r2SCAN+rVV10 predicts that monoclinic Sr3AsN (C2/m, #12) has an average Bader volume of Sr of 20.8 Å^3, an average Bader volume of As of 50.5 Å^3 and an average Bader volume of N of 17.9 Å^3.

DFT (r2SCAN) gives tetragonal HfNbAg2Ge4 (P4mm, #99) an average Bader volume of Hf of 14.4 Å^3, an average Bader volume of Nb of 15.4 Å^3, an average Bader volume of Ag of 16.7 Å^3 and an average Bader volume of Ge of 18.7 Å^3.